{"formula": "CaCo2Si2", "sg": "I4/mmm", "xc": "TASK", "remark": "not checked against measurements", "resistivity–mean free path product for transport along a, constant-λ approximation [×10⁻¹⁶ Ω m²]": 18.0, "(ρ₀λ)_c, constant mean free path [×10⁻¹⁶ Ω m²]": 13.0, "(ρ₀λ)_avg, average over transport directions, constant mean free path [×10⁻¹⁶ Ω m²]": 15.9}
{"formula": "SrCdGe", "sg": "Pnma", "case": "r2SCAN structure, axes b < a < c", "xc": "LAK", "remark": "its Fermi surface is small, so slight doping could change this greatly", "resistivity–mean free path product for transport along a, constant-λ approximation [×10⁻¹⁶ Ω m²]": 355, "ρλ along the b axis at constant λ [×10⁻¹⁶ Ω m²]": 239, "(ρ₀λ)_c, constant mean free path [×10⁻¹⁶ Ω m²]": 199, "ratio λ/⟨σ⟩ of mean free path to direction-averaged conductivity (constant λ) [×10⁻¹⁶ Ω m²]": 250}
{"formula": "Li2AuGe", "sg": "No. 216", "case": "r2SCAN-optimized geometry", "xc": "DFT-HSE06", "ρ₀λ product (constant mean free path approximation) [×10⁻¹⁶ Ω m²]": 10.9}
{"formula": "Pd5TlAs", "sg": "No. 123", "case": "r2SCAN-optimized geometry", "xc": "LAK", "resistivity–mean free path product for transport along a, constant-λ approximation [×10⁻¹⁶ Ω m²]": 36.5, "(ρ₀λ)_c, constant mean free path [×10⁻¹⁶ Ω m²]": 27.5, "ratio λ/⟨σ⟩ of mean free path to direction-averaged conductivity (constant λ) [×10⁻¹⁶ Ω m²]": 32.9}
{"formula": "cubic Pt3Al", "case": "r2SCAN-optimized geometry", "xc": "DFT-HSE06", "remark": "the lattice has imaginary phonons at 295 K in one or more functionals", "ρ₀λ product (constant mean free path approximation) [×10⁻¹⁶ Ω m²]": 10.3}
{"formula": "Zr2NiAs2", "sg": "No. 194", "case": "r2SCAN-optimized geometry", "xc": "DFT-HSE06", "resistivity–mean free path product for transport along a, constant-λ approximation [×10⁻¹⁶ Ω m²]": 45.1, "(ρ₀λ)_c, constant mean free path [×10⁻¹⁶ Ω m²]": 43.8, "ratio λ/⟨σ⟩ of mean free path to direction-averaged conductivity (constant λ) [×10⁻¹⁶ Ω m²]": 44.6}
{"formula": "Ca2Hg", "sg": "No. 62", "case": "r2SCAN-optimized geometry with lattice parameters b < a < c", "xc": "DFT-HSE06", "resistivity–mean free path product for transport along a, constant-λ approximation [×10⁻¹⁶ Ω m²]": 26.8, "ρλ along the b axis at constant λ [×10⁻¹⁶ Ω m²]": 14.3, "(ρ₀λ)_c, constant mean free path [×10⁻¹⁶ Ω m²]": 30.6, "ratio λ/⟨σ⟩ of mean free path to direction-averaged conductivity (constant λ) [×10⁻¹⁶ Ω m²]": 21.4}
{"formula": "SrNiIn4", "sg": "No. 63", "case": "structure optimized with r2SCAN, axes chosen so that b > c > a", "xc": "r²SCAN+SOC", "resistivity–mean free path product for transport along a, constant-λ approximation [×10⁻¹⁶ Ω m²]": 12.1, "ρλ along the b axis at constant λ [×10⁻¹⁶ Ω m²]": 23.7, "(ρ₀λ)_c, constant mean free path [×10⁻¹⁶ Ω m²]": 18.3, "ratio λ/⟨σ⟩ of mean free path to direction-averaged conductivity (constant λ) [×10⁻¹⁶ Ω m²]": 16.7}
{"formula": "TiNiAs", "sg": "No. 62", "case": "r2SCAN-optimized geometry with lattice parameters b < a < c", "xc": "r²SCAN+SOC", "resistivity–mean free path product for transport along a, constant-λ approximation [×10⁻¹⁶ Ω m²]": 15.8, "ρλ along the b axis at constant λ [×10⁻¹⁶ Ω m²]": 29.1, "(ρ₀λ)_c, constant mean free path [×10⁻¹⁶ Ω m²]": 23.5, "ratio λ/⟨σ⟩ of mean free path to direction-averaged conductivity (constant λ) [×10⁻¹⁶ Ω m²]": 21.4}
{"formula": "YPt2", "sg": "Fd-3m", "case": "r2SCAN structure", "xc": "LAK", "ρ₀λ product (constant mean free path approximation) [×10⁻¹⁶ Ω m²]": 17.6}
{"formula": "NbRh3", "sg": "P63/mmc", "case": "r2SCAN structure", "xc": "DFT-HSE06", "resistivity–mean free path product for transport along a, constant-λ approximation [×10⁻¹⁶ Ω m²]": 10.4, "(ρ₀λ)_c, constant mean free path [×10⁻¹⁶ Ω m²]": 8.15, "ratio λ/⟨σ⟩ of mean free path to direction-averaged conductivity (constant λ) [×10⁻¹⁶ Ω m²]": 9.52}
{"formula": "Nb7Ru6B8", "sg": "No. 175", "case": "r2SCAN-optimized geometry", "xc": "DFT-r2SCAN", "resistivity–mean free path product for transport along a, constant-λ approximation [×10⁻¹⁶ Ω m²]": 40.6, "(ρ₀λ)_c, constant mean free path [×10⁻¹⁶ Ω m²]": 12.4, "ratio λ/⟨σ⟩ of mean free path to direction-averaged conductivity (constant λ) [×10⁻¹⁶ Ω m²]": 23.1}
{"formula": "Heusler Cu2TiAl", "case": "r2SCAN-optimized geometry", "xc": "LAK", "ρ₀λ product (constant mean free path approximation) [×10⁻¹⁶ Ω m²]": 11.5}
{"formula": "C40 TaSi2", "case": "r2SCAN-optimized geometry", "xc": "r²SCAN+SOC", "resistivity–mean free path product for transport along a, constant-λ approximation [×10⁻¹⁶ Ω m²]": 19.5, "(ρ₀λ)_c, constant mean free path [×10⁻¹⁶ Ω m²]": 21.1, "ratio λ/⟨σ⟩ of mean free path to direction-averaged conductivity (constant λ) [×10⁻¹⁶ Ω m²]": 20.0}
{"formula": "L12 ScRh3", "case": "r2SCAN-optimized geometry", "xc": "DFT-r2SCAN", "ρ₀λ product (constant mean free path approximation) [×10⁻¹⁶ Ω m²]": 7.47}
{"formula": "Pd2In", "sg": "No. 62", "case": "r2SCAN-optimized geometry with lattice parameters b < a < c", "xc": "DFT-r2SCAN", "resistivity–mean free path product for transport along a, constant-λ approximation [×10⁻¹⁶ Ω m²]": 22.3, "ρλ along the b axis at constant λ [×10⁻¹⁶ Ω m²]": 11.1, "(ρ₀λ)_c, constant mean free path [×10⁻¹⁶ Ω m²]": 10.1, "ratio λ/⟨σ⟩ of mean free path to direction-averaged conductivity (constant λ) [×10⁻¹⁶ Ω m²]": 12.8}
{"formula": "Cs3Cu8Se6", "sg": "No. 12", "case": "r2SCAN-optimized geometry with lattice parameters b < c < a", "xc": "DFT-PBEsol", "ratio λ/⟨σ⟩ of mean free path to direction-averaged conductivity (constant λ) [×10⁻¹⁶ Ω m²]": 57.6}
{"formula": "L12 NbZn3", "sg": "Pm-3m", "case": "r2SCAN structure", "xc": "r²SCAN+SOC", "ρ₀λ product (constant mean free path approximation) [×10⁻¹⁶ Ω m²]": 15.0}
{"formula": "LuIrGe", "sg": "No. 62", "case": "r2SCAN-optimized geometry with lattice parameters b < a < c", "xc": "DFT-PBEsol", "resistivity–mean free path product for transport along a, constant-λ approximation [×10⁻¹⁶ Ω m²]": 41.1, "ρλ along the b axis at constant λ [×10⁻¹⁶ Ω m²]": 25.8, "(ρ₀λ)_c, constant mean free path [×10⁻¹⁶ Ω m²]": 31.8, "ratio λ/⟨σ⟩ of mean free path to direction-averaged conductivity (constant λ) [×10⁻¹⁶ Ω m²]": 31.7}
{"formula": "Ca3Ir4Si4", "sg": "No. 217", "case": "r2SCAN-optimized geometry", "xc": "DFT-r2SCAN", "ρ₀λ product (constant mean free path approximation) [×10⁻¹⁶ Ω m²]": 33.3}
{"formula": "Sc9Ni5Ge8", "sg": "No. 71", "case": "r2SCAN-relaxed structure, a < b < c", "xc": "DFT-r2SCAN", "resistivity–mean free path product for transport along a, constant-λ approximation [×10⁻¹⁶ Ω m²]": 14.1, "ρλ along the b axis at constant λ [×10⁻¹⁶ Ω m²]": 36.5, "(ρ₀λ)_c, constant mean free path [×10⁻¹⁶ Ω m²]": 59.9, "ratio λ/⟨σ⟩ of mean free path to direction-averaged conductivity (constant λ) [×10⁻¹⁶ Ω m²]": 26.1}
{"formula": "C14 Laves phase Na2Ba", "sg": "P63/mmc", "case": "r2SCAN structure", "xc": "DFT-HSE06", "remark": "a lower, magnetic state may exist", "resistivity–mean free path product for transport along a, constant-λ approximation [×10⁻¹⁶ Ω m²]": 29.7, "(ρ₀λ)_c, constant mean free path [×10⁻¹⁶ Ω m²]": 56.7, "ratio λ/⟨σ⟩ of mean free path to direction-averaged conductivity (constant λ) [×10⁻¹⁶ Ω m²]": 35.3}
{"formula": "WC-type NbN", "case": "r2SCAN-optimized geometry", "xc": "DFT-HSE06", "remark": "its Fermi surface is small, so slight doping could change this greatly", "resistivity–mean free path product for transport along a, constant-λ approximation [×10⁻¹⁶ Ω m²]": 197, "(ρ₀λ)_c, constant mean free path [×10⁻¹⁶ Ω m²]": 367, "ratio λ/⟨σ⟩ of mean free path to direction-averaged conductivity (constant λ) [×10⁻¹⁶ Ω m²]": 233}
{"formula": "Lu4Rh7Ge6", "sg": "No. 229", "case": "r2SCAN-optimized geometry", "xc": "DFT-r2SCAN", "ρ₀λ product (constant mean free path approximation) [×10⁻¹⁶ Ω m²]": 22.1}